Calculations on the P_{O} defect (site 2 of 2) in ZnCdSiO4 in I2_12_12_1, orthorhombic (1-in-16 replacement) with PBEsol+D3(BJ) yield a net spin moment of the cell of 1 μB and a largest spin moment on one atom of 0.610 μB.
Calculations on In2Al3Sb5 in Imm2 with DFT (r2SCAN) yield a density of 4.821 g/cm³, a mean distance to the nearest neighbour of 2.702 Å, a lattice constant a of 4.475 Å, a lattice constant b of 22.39 Å, a lattice constant c of 6.321 Å and a mean distance from In to its 4 nearest neighbours of 2.817 Å.
Calculations on InAl2P3 in P3m1 with DFT (r2SCAN) yield a density of states within about 0.2 eV of the Fermi level of 0.333 states/eV per atom.
With DFT (PBEsol), we obtain for cubic antiperovskite Ca3NBi an energy of formation of -1.12 eV/atom.
Calculations on a 2D form of ordered GaTe0.5Se0.5 with DFT (LDA) (remark: doubtful) yield an electron affinity of 4.22 eV.
With revPBE, we obtain for GaYO3 in R-3c, rhombohedral an energy of formation of -2.47 eV/atom.
With PBE+D3(BJ), we obtain for a 2D form of Bi2Te2Se in R-3m, rhombohedral (2 ML) an electron affinity of 4.58 eV.
With DFT (PBE), we obtain for the (11-20) face of Si2CGe in P3m1, trigonal (3.4 Å thick layer) (remark: doubtful: it includes the strain energy of another functional's geometry) a surface energy of 0.32 J/m2.
With DFT (PBEsol), we obtain for the Cd_{In} defect (site 2 of 4) in AlGa3In4N8 in Cm, monoclinic (1-in-8 replacement) a lattice constant a of 12.31 Å, a lattice constant b of 3.315 Å, a lattice constant c of 11.70 Å, a mean distance from the doped site to its 4 nearest neighbours of 2.208 Å and a change in volume per atom of -0.003 %.
In experiments on GaP (cubic, F-43m), the electron affinity is 4 eV. Calculations on the (11-20) face of wurtzite gallium phosphide in P6_3mc, hexagonal (3.8 Å thick layer) with RPBE+D3 yield an electron affinity of 3.52 eV.
With DFT (PBEsol), we obtain for the Va_{N}^× defect (next to 5 Hf and 1 Ti) in TiHf2N3 in I4/mmm, tetragonal (30-site supercell) a mean outward shift of the defect site's first shell of neighbours of 0.042 Å and a largest shift of a host atom of 0.072 Å.
As measured, ZnS (phase not stated) has a formation enthalpy of -206 kJ/mol (298 K). Calculations on wurtzite ZnS in P63mc with DFT (PBE) (remark: doubtful: it includes the strain energy of another functional's geometry) yield an energy of formation of -0.81 eV/atom.